Calculated properties

formula & space group & case & method & remark & mean electron effective mass [m_e] \\
\hline
BiNbC2 & No. 186 & at 1 GPa & LDA & doubtful: the gap is so narrow that the bands may be inverted & 0.46 \\
GaAlP2 & No. 115 & -0.5% biaxial strain in the (001) plane & revPBE & - & 0.48 \\
delafossite InAgO2 & No. 166 & - & r²SCAN & - & 0.31 \\
GaTe & - & 2D sheet, -1% biaxial strain in its plane & GGA-PBEsol & - & 0.33 \\